Computed values

formula; space group; system; theory; remark; result
reaction Ru(cymene)(chd)* → Ru(cymene)* + chd* on Ru(10-15); -; chd: 1,3-cyclohexadiene, cymene: p-cymene; harmonic transition-state theory on rev-vdW-DF2; "this method missed its lab check on barriers; an adsorbate's ring lies on the surface, and has nearly left its metal"; "log10 k_fwd (s⁻¹) at 200 °C 8.1; log10 k_fwd (s⁻¹) at 300 °C 9.1; log10 k_fwd (s⁻¹) at 400 °C 9.8; common logarithm of the rate constant of the back reaction in s⁻¹ per site, at 300 °C and unit coverages 2.4"
antipolar Pbca Hf₀.₅Zr₀.₅O₂ (011) slab in vacuum (8 cation layers); -; indexed on a 10.0 × 5.2 × 5.1 Å cell, Hf and Zr in alternate planes, with 3 H2O taken up on each face per 73 Å² cell; LDA on r²SCAN+rVV10 geometries; not checked against measurements; "ΔE vs. bulk m-phase (P21/c) and free H₂O at 0 K 169.9 meV per cation; ΔE_bulk of the parent phase relative to the m-phase (P21/c) 26.8 meV per cation"
the reaction Mo(NH)F* + H* → Mo(NH)* + HF* on Mo/N-terminated β-Mo2N(001); -; -; rev-vdW-DF2; -; "Mo-F bond length in the transition state (breaking bond) 3.16 Å; magnitude of the TS imaginary frequency with the slab atoms held fixed 93 cm^-1; net Bader charge of the adsorbate at the transition state -0.46 e; ZPE correction to Ea,fwd 0.07 eV"
polar orthorhombic (Pca21) HfO2 with Al on 3.12% of the cation sites, Sc on 3.12% of the cation sites and compensating vacancies on 1.56% of the O sites; -; stress-free, one quasi-random Hf30AlScO63 cell; HSE06; not checked against measurements; "a-axis lattice parameter 5.243 Å; b lattice parameter 5.028 Å; lattice constant c 5.053 Å"
diamond-cubic Ge; Fd-3m; Ga on Ge's site next to S on Ge's site, at the measured lattice, charge +1, atom: S with 3 Ge at 2.48 to 2.49 Å and 1 Ga at 2.60 Å, part of the defect; r²SCAN ΔSCF; "such values missed their lab check, which had only other elements; one k-point can split like atoms by about 0.3 eV"; S 2p BE shift due to initial-state effects, relative to the S-on-Ge defect at q = 0 0.90 eV
Ce-substituted Pca2₁ Hf₀.₅Zr₀.₅O₂, 12.5% of cation sites; -; (111) film at 0% biaxial strain, one quasi-random Hf14Zr14Ce4O64 cell, uniform polarization reversal with oxygen crossing the cation planes, through Pbcm; LDA; not checked against measurements; "polarisation switching barrier 152.6 meV per formula unit; energy offset of the reversed-polarization state from the starting state, without dopant migration 0.1 meV per formula unit; c-axis spontaneous polarization, half the polarization change on switching 71.5 μC cm⁻²"
SiO₂(101) (α-cristobalite, 4.9 single silanols/nm²); -; band of the antisymmetric Hf-Cl stretch of Cl bonded to Hf (one mode per cell) at the reacting site after the step Ta-O-H* + HfCl4 → Ta-O-HfCl3* + HCl (earlier: TaCl5 binds at O-H and loses Cl as HCl, then H2O replaces the grafted group's Cl with OH, releasing HCl (four times)), 1.6 nm² cell; r²SCAN+rVV10; "the product may have lower forms; less sure, as it couples to atoms that were held"; participation of the named motion in the band 53 %
a-InGaZnO (In:Ga:Zn = 3:2:1); -; "Zn atom (bonded to 5 O; 3.52 Å from the defect) at an O vacancy holding two H (charge +2; as one H on metal and a hydroxyl; the missing O was bonded to 2 In, 1 Ga and 1 Zn; nearest metals Zn at 1.8 Å, Ga at 1.9 Å, In at 2.8 Å, In at 2.8 Å and In at 3.2 Å)"; r2SCAN; "not checked against measurements; a learned potential made the glass; without the cell's charged background, about 0.2 eV higher per unit of positive charge; with the core hole its sign may differ"; "ΔEB(Zn 1s, initial state) with respect to the pristine-film Zn average -0.29 eV; Zn 1s binding energy shift without final-state effects, relative to the same atom in the absence of the defect 0.05 eV"
amorphous Ga-Zn oxide (Ga:Zn = 1:1); -; O atom (bonded to 2 Ga and 1 Zn at 1.85 to 1.97 Å), defect-free, quenched sample 4; r2SCAN; "such values missed their lab check; a learned potential made the glass"; "C_Q (e²qQ/h) of ¹⁷O 4.77 MHz; ηQ 0.88"
ZrO₂ (polar orthorhombic, No. 29) doped with Sc and Mo on 12.5% and 6.25% of the cation sites respectively; -; stress-free, one quasi-random Zr26Sc4Mo2O64 cell, single domain, axis 1 the long one and 3 along the polarization as counted from fluorite; PBEsol; not checked against measurements; "e33 piezoelectric coefficient -1.88 C/m²; e31 piezoelectric coefficient -2.35 C/m²; e32 piezoelectric coefficient -2.12 C/m²; e15 piezoelectric coefficient -0.43 C/m²; e24 piezoelectric coefficient 0.71 C/m²"
SiHCl₃ + SiHCl → SiHCl₂SiHCl₂ (insertion, gas phase); -; -; ωB97X-D3(BJ); -; "S(products) − S(reactants) at 298 K and 1 bar -164.1 J/(mol K); vibrational zero-point term in ΔrH 9.5 kJ/mol"
indium gallium zinc oxide; -; recoil event initiated on the oxygen sublattice, layered, Ga/Zn-ordered structure, axes b < a < c, bonded to 2 Ga and 2 Zn, 182-atom cell at 0 K, kicked along [0.73 1 0.09], 38° from pointing at a bonded neighbour, on a line that passes 0.5 Å from the O atom 3.2 Å ahead; r²SCAN molecular dynamics; -; "peak kinetic energy of any non-PKA atom (11.9 eV recoil) 1.4 eV; peak kinetic energy of any non-PKA atom (14.3 eV recoil) 1.5 eV; peak kinetic energy of any non-PKA atom (17.2 eV recoil) 1.8 eV"
4H-carborundum; -; F–Al defect pair (Fᵢ–Al_{Si}), 4H polytype, charge -1, spin 1/2, on the hexagonal site of Si, about C1 symmetry, nucleus: Al with 1 F at 1.77 Å and 3 C at 1.94 to 1.99 Å, part of the defect, 2.44 Å from the atom with the most spin; DD-PBE0 on HSE06 geometries; "this charge is never the stable one; the isotropic part lacks core polarization"; "²⁷Al isotropic hyperfine coupling constant -14.1 MHz; axial part b of the aluminum-27 hyperfine interaction (A∥ = A_iso + 2b) 6.42 MHz"
hydroxylated monoclinic ZrO2(-111), with 4.5 bridging OH per nm²; -; "O atom (bonded to C and Si; one of 3 alike) of intact adsorbed (3-aminopropyl)triethoxysilane, coverage 0.75 per nm²"; r²SCAN on r²SCAN+rVV10 geometries; a bond of the surface opens; "ground-state partial charge on O from Bader analysis -1.39 e; Bader charge of O with the core hole (hole charge included) -0.79 e; Bader electrons gained by the adsorbate upon core-hole creation (overestimates the charge transfer) 0.08; max–min spread in initial-state O 1s chemical shifts among like atoms 0.21 eV"
Si(110), with one H on each top Si atom; -; "etch step (*Si)Si(OH)3 + H2O(g) + H2O(g) → *SiH + H2O(g) + Si(OH)4(g) (H2O breaking the last Si-Si back bond, with a second H2O as the proton's relay; once the site has reacted with 2 H2O), 1.25 nm² cell"; r²SCAN+rVV10; "this method missed its lab check on barriers; a lower path may exist; in some methods the barrier is that of a needless saddle; may include the relief of strain in an etched pit; the relay never takes the proton"; reverse energy barrier ΔE‡ relative to an intermediate 3.60 eV
cubic gallium(III) antimonide; F4̄3m; in biaxial tension in (110), equal strains in the plane, free along its normal; RPBE; -; "average biaxial true stress at 12% equibiaxial strain 6.33 GPa; average biaxial true stress at 14% equibiaxial strain 6.62 GPa; average biaxial true stress at 16% equibiaxial strain 6.69 GPa; average biaxial true stress at 17% equibiaxial strain 6.66 GPa; average biaxial true stress at 18% equibiaxial strain 6.42 GPa"
S diffusion along the Σ3 (111)[1-10] symmetric tilt grain boundary in fcc Ir; -; -; PBEsol; "the same calculation in r2SCAN missed its lab check; the defect probably lies lower away from the boundary"; "activation energy difference relative to bulk diffusion, along the easiest direction 0.04 eV; minimum Qgb plus segregation energy, relative to lattice diffusion -0.17 eV"
α-Al2O3; R-3c; Co on Al's site, charge -2, spin 1, about C3 symmetry, nucleus: Al with 6 O at 1.80 to 2.08 Å, 2.72 Å from the atom with the most spin, mean of 3 alike; PBEsol on HSE06 geometries; the isotropic part lacks core polarization; "²⁷Al isotropic hyperfine coupling constant -1.37 MHz; axial part b of the aluminum-27 hyperfine interaction (A∥ = A_iso + 2b) 0.89 MHz"
vacancy-compensated Lu-doped Pca2₁ HfO₂, Lu on 6.25% of cation sites and vacancies on 1.56% of O sites; -; (001) film at +2% biaxial strain, one quasi-random Hf30Lu2O63 cell, single domain, axis 1 the long one and 3 along the polarization as counted from fluorite; r2SCAN; not checked against measurements; effective piezoelectric coefficient d33,f of a clamped film along the film normal -5.37 pm/V
surface reaction SiCl₄* → SiCl₃* + Cl* over CoSi(100) (Co/Si termination) at an iPr-dad coverage of 0.6 per nm²; -; 1.56 nm² cell, iPr-dad: 1,4-diisopropyl-1,4-diazabutadiene; RPBE//rev-vdW-DF2; "DFT didn't follow the whole path; the clean surface's cell may differ in width"; difference in gas-referenced transition-state energy between the covered and clean surfaces (covered − clean) -0.08 eV
intermediate of the gas-phase ligand exchange Ti(N(CH3)2)2Cl2 + SiH2Cl2 → Ti(N(CH3)2)Cl3 + SiH2ClN(CH3)2; -; singlet, with both the old and the new bonds; PW6B95-D3(BJ)//ωB97X-D3(BJ); not checked against measurements; H_rel (298 K, separated reactants as zero) -6.0 kJ/mol
one Mn atom on free-standing monolayer 1H-MoSe2 with two neighbouring empty Se columns; -; where it lands; r²SCAN+rVV10; -; "electrons lost by Mn according to Bader charge analysis 0.72 e; μ_Mn (Hirshfeld) 3.80 μ_B; total magnetic moment 3 μ_B; minimum Mn–Se separation 2.48 Å; minimum Mn–Mo separation 2.58 Å"
N diffusion along the coincidence interface of Ir(111) with N-terminated WC-type TaN(0001); -; matched at 16:13 surface cells, rotated by 13.9°, TaN strained by 2.7% and 2.7%; PBEsol; "the same calculation in r2SCAN missed its lab check; an idealized interface"; energy difference between substitutional N and the most stable state of N there 0.54 eV
a-InGaZnO (In:Ga:Zn = 4:1:1); -; "O atom (bonded to 1 In, 1 Ga and 2 Zn; 2.82 Å from the defect) at an O vacancy with one H 3.6 Å away (charge -1; as H on metal; the missing O was bonded to 2 In, 1 Ga and 1 Zn; the metals nearest to the vacant site are Zn at 1.8 Å, In at 1.8 Å, Zn at 2.5 Å, In at 2.7 Å and In at 3.5 Å)"; LAK on r²SCAN geometries; "such values missed their lab check; a learned potential made the glass; it may ionize in a larger cell; metals trap two of the electrons, and in HSE06 such forms are almost never as stable as charge +1"; C_Q (e²qQ/h) of ¹⁷O 3.38 MHz